[HSE06] Fe on Ga's site with added H near the interface of SiO2 on the polar faces of GaN, at a depth of 3.2 Å in GaN, measured from interface 1 between its Ga face (0001) and SiO2 (remark: one site in one model; its depth differs with its charge; this method missed its lab check): Fermi-contact term A_iso for Fe-57, atom of highest spin density, q = +1 = -5.2 MHz